DFT results

According to DFT (r2SCAN), WAl4 (Cm) (+0.5% uniaxial strain along [001]) has a lattice constant a of 5.237 Å, a lattice constant b of 17.66 Å, a lattice constant c of 5.225 Å, a density of 6.106 g/cm³, a mean distance to the nearest neighbour of 2.609 Å and a shortest distance from Al to its first shell of neighbours of 2.540 Å. Measurements on unstrained WAl4 (Cm) find a density of 6.04 g/cm³ (X-ray).

According to DFT-PBEsol, BiO6Pb2Ta (Amm2, orthorhombic) ((001)-plane biaxial strain: -0.75%) has a lattice constant a of 8.006 Å, a lattice constant b of 6.279 Å, a lattice constant c of 6.612 Å, a density of 8.995 g/cm³, a mean distance to the nearest neighbour of 2.065 Å and a shortest distance from Ta to its first shell of neighbours of 1.848 Å.

At the DFT-PBE level, ZrOS (zirconium oxysulfide) (P2_13, cubic) shows a lattice constant a of 5.749 Å, a density of 4.869 g/cm³, a mean distance to the nearest neighbour of 2.262 Å, a shortest distance from O to its first shell of neighbours of 2.098 Å and a longest distance from O to its first shell of neighbours of 2.098 Å. Experimentally, it has a = 5.7 Å (cubic) and a density of 4.87 g/cm³ (cubic).

At the DFT-PBEsol level, CGeSi2 (Pm, monoclinic) ((001)-plane biaxial strain: -1.5%) shows a lattice constant a of 6.118 Å, a lattice constant b of 3.352 Å, a lattice constant c of 8.508 Å, a density of 4.021 g/cm³, a mean distance to the nearest neighbour of 2.016 Å and a shortest distance from C to its first shell of neighbours of 1.884 Å.

At the DFT-PBE level, C2SiTi (P6_3mc, hexagonal) (4 GPa) shows a lattice constant a of 3.217 Å, a lattice constant c of 10.32 Å, a density of 3.588 g/cm³, a mean distance to the nearest neighbour of 1.912 Å, a shortest distance from C to its first shell of neighbours of 1.874 Å and a longest distance from C to its first shell of neighbours of 2.104 Å.

At the DFT-PBEsol level, GeN4Si2 (Pm, monoclinic) (10 GPa) shows a lattice constant a of 7.646 Å, a lattice constant b of 2.942 Å, a lattice constant c of 7.699 Å, a density of 4.080 g/cm³, a mean distance to the nearest neighbour of 1.739 Å and a shortest distance from N to its first shell of neighbours of 1.708 Å.

At the DFT-PBE level, C2MoTa (R-3m, rhombohedral) (3 GPa) shows a lattice constant a of 3.125 Å, a lattice constant c of 15.19 Å, a density of 11.67 g/cm³, a mean distance to the nearest neighbour of 2.203 Å, a shortest distance from C to its first shell of neighbours of 2.203 Å and a longest distance from C to its first shell of neighbours of 2.205 Å.

At the PBE+D3(BJ) level, I2InNbP2 (P2/m, monoclinic) shows a lattice constant a of 6.093 Å, a lattice constant b of 3.752 Å, a lattice constant c of 6.957 Å, a density of 5.601 g/cm³, a mean distance to the nearest neighbour of 2.610 Å and a β of the conventional cell of 102.6 °.

At the DFT-PBEsol level, F4FeKNa (I4mm, tetragonal) (12 GPa) shows a lattice constant a of 3.884 Å, a lattice constant c of 11.54 Å, a density of 3.698 g/cm³, a mean distance to the nearest neighbour of 2.030 Å, a shortest distance from Na to its first shell of neighbours of 2.157 Å and a longest distance from Na to its first shell of neighbours of 2.763 Å.

According to DFT-PBEsol, PbSe5Zn4 (I4/mmm, tetragonal) (2 GPa) has a lattice constant a of 3.876 Å, a lattice constant c of 26.69 Å, a density of 7.150 g/cm³, a mean distance to the nearest neighbour of 2.576 Å, a shortest distance from Se to its first shell of neighbours of 2.527 Å and a longest distance from Se to its first shell of neighbours of 2.881 Å.

According to DFT-PBEsol, Ga7P3Sb4 (R3m, rhombohedral) (uniaxially strained by +2% along [0001]) has a lattice constant a of 4.106 Å, a lattice constant c of 72.19 Å, a density of 5.047 g/cm³, a mean distance to the nearest neighbour of 2.481 Å, a shortest distance from Sb to its first shell of neighbours of 2.583 Å and a longest distance from Sb to its first shell of neighbours of 2.691 Å.

At the DFT-PBE level, InScAl2O6 (P21/c) (+0.5% biaxial strain in the (001) plane) shows a lattice constant a of 8.553 Å, a lattice constant b of 5.162 Å, a lattice constant c of 5.145 Å, a density of 4.536 g/cm³, a mean distance to the nearest neighbour of 1.852 Å and a shortest distance from O to its first shell of neighbours of 1.780 Å.

According to DFT (r2SCAN), ordered Ba0.5Sr0.5HfO3 (P4/mmm, tetragonal) (6 GPa) has a lattice constant a of 4.091 Å, a lattice constant c of 8.182 Å, a density of 8.220 g/cm³, a mean distance to the nearest neighbour of 2.206 Å, a shortest distance from Hf to its first shell of neighbours of 2.020 Å and a longest distance from Hf to its first shell of neighbours of 2.071 Å.

At the DFT-PBEsol level, SnSi7C4Ge4 (P3m1) shows a lattice constant a of 3.245 Å, a lattice constant c of 26.75 Å, a density of 4.449 g/cm³ and a mean distance to the nearest neighbour of 2.103 Å.

At the DFT (LDA) level, Cu2FeSnS4 (CFTS) (Fmm2, orthorhombic) ((100)-plane biaxial strain: +1.5%) shows a lattice constant a of 7.403 Å, a lattice constant b of 7.651 Å, a lattice constant c of 10.55 Å, a density of 4.778 g/cm³, a mean distance to the nearest neighbour of 2.255 Å and a shortest distance from Cu to its first shell of neighbours of 2.252 Å. When unstrained Cu2FeSnS4 (stannite, I-42m) is measured, the density is 4.4 g/cm³ (average for mineral).

At the DFT-PBEsol level, ordered Ga0.75Al0.25As (Pm, monoclinic) shows a lattice constant a of 6.606 Å, a lattice constant b of 4.011 Å, a lattice constant c of 6.946 Å, a density of 4.835 g/cm³ and a mean distance to the nearest neighbour of 2.459 Å.